Simulation summary

Crystal & Space group & Functional & Enthalpy of formation [eV per atom] \\
\hline
Be2AlB4 & No. 71 & r²SCAN & 0.04 \\
TcH2 & Fm-3m & r²SCAN & 0.16 \\
TlCu4S3 & P4/mmm & r²SCAN & -0.30 \\
KCO3 & No. 2 & r²SCAN & -1.54 \\